Computed values

Si: the Si(001) surface with 1 Br, 1 Cl and 2 H added, structure 6870ba by PBEsol => energy from the start -1.28 eV
MoS2: monolayer MoS2 with 1 Mo and 3 Si added, structure 6b93c5 by PBEsol => energy from the start -1.38 eV